[HSEsol] CsKCu2C4 (P4/mmm), +1.5% biaxial strain in the (001) plane: theoretical E_g^dir = 3.094 eV